DFT results

Q: What does r2SCAN+rVV10 give for a loss peak (mostly the O-H stretch of OH bonded to two Zr) in the infrared difference spectrum (after less before, reacting groups only, field normal to the surface, 20 cm-1 line width) of the step O-H* + HfCl4 → O-HfCl3* + HCl on ZrO2(001) (monoclinic, hydroxylated, 7.5 bridging OH/nm²) (cell area 1.1 nm²) (remark: not checked against measurements; the product may have lower forms)?
A: The infrared intensity lost (per cell, as that of one line of the same height) is 18 km/mol.